At the rVV10 level, WMo2S2Se4 (space group Cm) (remark: doubtful) shows a mean electron mass of 0.68 m_e.

According to r²SCAN, Cs2TlInI4 (space group P2/m) has a mean electron mass of 0.47 m_e.

According to GGA-PBEsol, NaScS2O8 (space group P-3m1) (remark: doubtful) has a mean electron mass of 1.18 m_e.

According to BEEF-vdW, Au2HgSiSSe3 (space group Cm) (remark: doubtful) has a mean electron mass of 0.37 m_e.

At the GGA-PBEsol level, K2PdH6 (space group Fm-3m) shows a mean electron mass of 0.58 m_e.

According to TASK, Hf2P2Se (space group P-3m1) (remark: doubtful) has a mean electron mass of 0.38 m_e.

According to r²SCAN, Zn6GeO8 (space group Fm-3m) has a mean electron mass of 0.25 m_e.

At the GGA-PBEsol level, Fr2Tl3InCl6 (space group Amm2) shows a mean electron mass of 0.52 m_e.